Computed values

With phonons at Γ and the response to a field (r2SCAN+rVV10), we obtain for Cd3BeS4 [Pmn21] (temperature: 900, bands: hse06, carriers: holes, doping: 19) a relative permittivity εr (static, AMSET input) of 8.7 and an effective PO phonon energy ħω_PO of 38 meV.

With phonons at Γ and the response to a field (r2SCAN), we obtain for Li2SnSe3 [Cc] a relative permittivity εr (static, AMSET input) of 8.0 and an effective PO phonon energy ħω_PO of 29 meV.